DFT results

adlayer of iPr-dad on Al/Ni-terminated NiAl(110), 1.64 nm² cell, iPr-dad: 1,4-diisopropyl-1,4-diazabutadiene; optB88-vdW//rev-vdW-DF2 (remark: not checked against measurements); E_ads per adsorbate at 0.6 nm⁻² (average, negative = bound): -2.24 eV; E_ads per adsorbate at 1.2 nm⁻² (average, negative = bound): -2.24 eV; E_ads per adsorbate at 1.8 nm⁻² (average, negative = bound): -2.13 eV; E_ads per adsorbate at 2.4 nm⁻² (average, negative = bound): -1.47 eV